Simulation summary

Task: estimate the AM05 result for Au6 Lu1 Y1 [Pmm2, #25] (remark: doubtful: it includes the strain energy of another functional's geometry).
Answer: mixing energy relative to YAu3 and LuAu3 in the Pmmn structure 1.055 meV per atom